[DFT-r2SCAN] Mg2Rh3In (space group P-3m1): rigidity modulus = 75 GPa, modulus of elasticity = 191 GPa
[DFT-r2SCAN] Fe11Ti5O24 (space group P1): rigidity modulus = 77 GPa, modulus of elasticity = 206 GPa
[r2SCAN+rVV10] BaAl2Si2O8 (space group P-3): rigidity modulus = 39 GPa, modulus of elasticity = 102 GPa; vs observed: BaAl2Si2O8 (celsian, C2/c): Young's modulus = 100 GPa (298 K, flexure modulus)
[r2SCAN+U] BaEr2NiO5 (space group Immm): rigidity modulus = 81 GPa, modulus of elasticity = 206 GPa
[DFT-r2SCAN] Ca3Pt3Ga (space group Cmcm): rigidity modulus = 31 GPa, modulus of elasticity = 81 GPa
[DFT-r2SCAN] Ti6O (space group P-31m): rigidity modulus = 69 GPa, modulus of elasticity = 179 GPa
[r2SCAN+rVV10] TlSc3N2 (space group P63/mmc): rigidity modulus = 93 GPa, modulus of elasticity = 227 GPa
[r2SCAN+rVV10] CuIn24As7Se48 (space group P1): rigidity modulus = 9 GPa, modulus of elasticity = 26 GPa
[DFT-PBEsol] Ta2VC2 (space group R-3m): rigidity modulus = 170 GPa, modulus of elasticity = 422 GPa
[r2SCAN+rVV10] TlYTe2 (space group R-3m): rigidity modulus = 22 GPa, modulus of elasticity = 55 GPa
[r2SCAN+rVV10] Ca4S3 (space group R-3m): rigidity modulus = 29 GPa, modulus of elasticity = 72 GPa
[DFT-r2SCAN] Ca2ZnAsN (space group P4/mmm): rigidity modulus = 57 GPa, modulus of elasticity = 137 GPa